First-principles data

At the HSE06 level, a nitrogen dangling bond with two Si neighbours and one Ga neighbour plus an added F atom, near the interface of Si3N4 grown on the polar faces of GaN (1.3 Å into amorphous Si3N4 from interface 1 (Ga face, (0001), of GaN)) (remark: one site in one model; the carrier is trapped on other atoms nearby; the site was built around H, so may be tight; a lower structure may be missing; the passivant also bonds to other atoms; not checked against measurements) shows a binding energy of F relative to a free F atom (positive if bound), charge state 0 before and after binding of 1.71 eV.